Within DD-PBE0 on HSE06 geometries, substitutional Pd on the Ga site (PdGa) in GaP (charge 0, spin 3/2, about Td symmetry, nucleus: P with 4 Ga at 2.36 to 2.37 Å, 5.94 Å from the atom with the most spin, mean of 12 alike) (remark: the ground state is unsure; the isotropic part lacks core polarization) is found to have an isotropic ³¹P hyperfine coupling a of 14.2 MHz and an axial ³¹P hyperfine coupling b (A∥ = a + 2b) of 4.12 MHz.
Antisite In on the P sublattice (InP) in InP (charge +3, spin 1/2, about Cs symmetry, nucleus: P with 4 In at 2.49 to 2.57 Å, 4.51 Å from the atom with the most spin, mean of 2 alike) was studied in PBEsol on HSE06 geometries (remark: this charge is never the stable one; the isotropic part lacks core polarization; in a test radical the isotropic part was over 25% off the all-electron value), where its isotropic ³¹P hyperfine coupling a equals 32.9 MHz and its axial ³¹P hyperfine coupling b (A∥ = a + 2b) equals 17.3 MHz.